Simulation summary

Crystal; Space group; System; Functional; Remark; E_surf [J m-2]
Sc2WB6; P6/mmm; (10-10) surface; r2SCAN; -; 3.0
wurtzite-derived Mg2SbN3(001) surface; Cmc21, No. 36; -; r2SCAN; may be polar; 1.7
MoTc2C2; P63/mmc; (20-25) surface; r2SCAN; -; 3.4
SiTe2 (silicon ditelluride); I-42d, No. 122; (112) slab; r2SCAN; -; 0.4
CuAu-type silver indium sulfide(001) surface; -; -; r2SCAN+rVV10; may be polar; 1.2
Zr3B4N(0001) surface; P-6m2, No. 187; -; r2SCAN; -; 3.0
double perovskite tricalcium tungstate(011) surface; -; -; r2SCAN; -; 1.2
Mg4P6N12Te(411) surface; I-43m, No. 217; -; r2SCAN; may be polar; 2.1
V5Ga2C3(0001) surface; R-3m, No. 166; -; r2SCAN; -; 2.4
Cs4Te2Se3S; P1; (01-1) surface; r2SCAN+rVV10; -; 0.3
Ti2Pt2AlSb(112) surface; I-42d, No. 122; -; PBEsol; may be polar; 1.6
Ca6CuSn2N(111) surface; Fm-3m, No. 225; -; r2SCAN; -; 0.7